First-principles data

orthorhombic YScTe2 in No. 44
functional: r²SCAN+rVV10
E_form: -1.42 eV/atom

orthorhombic Mn6Co5Ga in No. 65
functional: r2SCAN
E_form: -0.19 eV/atom

monoclinic Mo3SCl7 in No. 8
functional: r²SCAN+U+rVV10
E_form: -1.20 eV/atom

orthorhombic Sc7Rh2Te2 in No. 44
functional: r2SCAN
E_form: -0.90 eV/atom

orthorhombic CsHg2F8 in No. 71
functional: r2SCAN
E_form: -1.55 eV/atom

monoclinic Li2(SH)(SeH) in No. 6
functional: r2SCAN
E_form: -0.80 eV/atom

monoclinic AgAuSe in No. 12
functional: r2SCAN
E_form: -0.12 eV/atom

trigonal K2IrAgH6 in No. 164
functional: r2SCAN
E_form: -0.34 eV/atom